formula & space group & case & theory & remark & result \\
\hline
SrTiIrGa & F-43m & - & SCAN & - & hole mass (harmonic mean over directions) 0.480 m_e \\
Rb2MgIBr3 & Immm, No. 71 & - & PBEsol & - & hole mass (harmonic mean over directions) 0.999 m_e \\
CaPtO3 & P6322, No. 182 & - & HSE06 & doubtful & hole mass (harmonic mean over directions) 2.282 m_e \\
ZnGa2SnO6 & R3, No. 146 & - & mBJ & - & hole mass (harmonic mean over directions) 2.268 m_e; median energy of the optical transitions 11.64 eV \\
Cs2InCl5 & P4/mmm & - & LDA & doubtful & hole mass (harmonic mean over directions) 1.266 m_e \\
C2H6Hg & P21/c & at 2 GPa & r2SCAN+D3(BJ) & - & hole mass (harmonic mean over directions) 1.593 m_e \\
Rb2SI4 & I4/mmm, No. 139 & - & AM05 & doubtful & hole mass (harmonic mean over directions) 4.357 m_e \\
Hg2Mg3S4Se & I-4m2, No. 119 & - & r2SCAN & - & hole mass (harmonic mean over directions) 0.471 m_e; shear modulus (Hill average) 17.63 GPa; Young's modulus (Hill average) 47.97 GPa; elastic constant C11 89.22 GPa; elastic constant C12 35.17 GPa \\
C5H6N2O5 & P-1, No. 2 & (001) in-plane biaxial strain of +1.2% & rVV10 & - & hole mass (harmonic mean over directions) 2.165 m_e; energy relative to the unstrained cell 0.225 meV/atom; mean in-plane stress, positive in tension 0.338 GPa \\
CaBiPO6 & P312, No. 149 & - & r2SCAN & doubtful & hole mass (harmonic mean over directions) 4.069 m_e \\
Ca5P8 & C2/m & +1% biaxial strain in the (001) plane & r2SCAN & - & hole mass (harmonic mean over directions) 0.694 m_e; energy relative to the unstrained cell 1.646 meV/atom; mean in-plane stress, positive in tension 1.221 GPa \\
InGa3Al3As7 & R3m, No. 160 & (0001) in-plane biaxial strain of -0.75% & r2SCAN+D4 & - & hole mass (harmonic mean over directions) 0.257 m_e; energy relative to the unstrained cell 1.361 meV/atom; mean in-plane stress, positive in tension -1.263 GPa \\
Zr2PtS6 & C2/m & at 6 GPa & r2SCAN+D3(BJ) & - & hole mass (harmonic mean over directions) 0.478 m_e \\
C54H58Si2 & P-1, No. 2 & - & r2SCAN+D3(BJ) & - & hole mass (harmonic mean over directions) 1.618 m_e \\
PbHfO3 & Ima2, No. 46 & - & PBEsol & - & hole mass (harmonic mean over directions) 1.347 m_e \\
Ca2NCl & R-3m, No. 166 & - & vdW-DF2 & doubtful & hole mass (harmonic mean over directions) 2.574 m_e \\
C2N2S & Cmce, No. 64 & cell parameters taken from C2N2Se & PBEsol & - & hole mass (harmonic mean over directions) 2.367 m_e \\
K3TeO4F & P-43m, No. 215 & - & PBEsol & doubtful & hole mass (harmonic mean over directions) 4.615 m_e \\
Lu2S3 & R-3m, No. 166 & - & r2SCAN & - & hole mass (harmonic mean over directions) 0.781 m_e; median energy of the optical transitions 6.166 eV \\
fcc Ar & Fm-3m, No. 225 & at 6 gigapascals & rVV10 & doubtful & hole mass (harmonic mean over directions) 1.359 m_e \\
La3YLu2O9 & P3m1, No. 156 & (10-10) in-plane biaxial strain of -3% & PBEsol & doubtful & hole mass (harmonic mean over directions) 4.092 m_e \\
TlRbSn2O3 & R-3m & - & rSCAN & - & hole mass (harmonic mean over directions) 0.295 m_e \\
LiZrRhPb & F-43m, No. 216 & - & revTPSS & doubtful & hole mass (harmonic mean over directions) 0.906 m_e \\
n-butane (C4H10) & - & (001) in-plane biaxial strain of -3.6% & MGGAC & doubtful & hole mass (harmonic mean over directions) 2.756 m_e \\
Mg2BeCd2HgSe6 & Pm, No. 6 & - & r2SCAN & - & hole mass (harmonic mean over directions) 0.370 m_e \\
α-CF4 & C2/c & at 2 GPa & r2SCAN+D3(BJ) & doubtful & hole mass (harmonic mean over directions) 6.558 m_e \\
C10H6Se2 & P-1, No. 2 & - & r2SCAN+D3(BJ)-ATM & - & hole mass (harmonic mean over directions) 2.205 m_e \\
MgCdZnSe3 & P63mc, No. 186 & - & r2SCAN & - & hole mass (harmonic mean over directions) 0.515 m_e; median energy of the optical transitions 5.961 eV \\
Ba2AgAuTe2F2 & P-4m2, No. 115 & - & LDA & - & hole mass (harmonic mean over directions) 0.384 m_e \\
Ca2Al2S5 & P-3m1, No. 164 & - & r2SCAN+D3(BJ) & - & hole mass (harmonic mean over directions) 0.769 m_e; shear modulus (Hill average) 25.44 GPa; Young's modulus (Hill average) 64.82 GPa; elastic constant C11 103.4 GPa; elastic constant C12 39.40 GPa \\
CuGaSTe & Cc, No. 9 & - & AM05 & - & hole mass (harmonic mean over directions) 0.227 m_e \\
NaNCO & Cm & on the lattice of AgNCO & LDA+U & doubtful & hole mass (harmonic mean over directions) 3.711 m_e \\